First-principles data

vdW-DF2 run on alpha-RbN3 (I4/mcm), Cs substituting for Rb, 1 in 8 finished: computed widest DOS gap near the Fermi level EF = 3.978 eV, computed energy of the lowest unoccupied state relative to the highest occupied state = 3.978 eV
r2SCAN run on NiAl8 (I4/mmm, tetragonal), neutral Al-site vacancy (V_Al) (next to 11 Al and 1 Ni), calculated in a cell of 27 atoms finished: density of states within about 0.4 eV of the Fermi energy = 0.431 states/eV per atom
SevenNet-l3i5 (machine-learned potential) run on Pt4Se3S (Pm-3m) finished: mean atomic volume = 18 Å3/atom
PBEsol run on Ti2VSi2Ge (Cmmm), (100) surface, 10.6 Å film finished: surface energy σ = 1.7 J m⁻²
HISS run on In3AlAs4 (11-20) (P3m1, trigonal), 10.5 Å slab finished: computed band-gap energy = 1.9 eV
HSE06 run on Sr2TlInI6 (R3, rhombohedral) finished: computed widest DOS gap near the Fermi level EF = 4.019 eV, computed energy of the lowest unoccupied state relative to the highest occupied state = 4.019 eV
r2SCAN run on Ni3AuZn2 (110) (P4/mmm, tetragonal), 4.0 Å slab finished: work function φ = 4.7 eV
r2SCAN run on MgZn5S3Te3 (P3m1, trigonal), I-for-S substitution (I_S) (next to 4 Zn), 1 in every 9 substituted finished: substitution energy E_sub = 1.8 eV
r2SCAN+rVV10 run on TiSi3O8 (P2/m, monoclinic), N-for-O substitution (N_O) (site 4 of 4), 6.25% N-doped finished: total magnetization of the cell = 1 μB, max. atomic spin moment ms = 0.599 μB
r2SCAN run on InAsO4 (Cmcm), neutral As vacancy, 36-atom cell finished: total magnetization of the cell = 1 μB, max. atomic spin moment ms = 0.309 μB
BEEF-vdW run on SrZnSn2 (010) (P21/m, monoclinic), 9.0 Å slab (remark: doubtful: it includes the strain energy of another functional's geometry) finished: surface energy σ = 0.5 J m⁻²
vdW-DF-C09 run on ScHCl (R-3m, rhombohedral), freestanding sheet, 2L finished: work function φ = 3.9 eV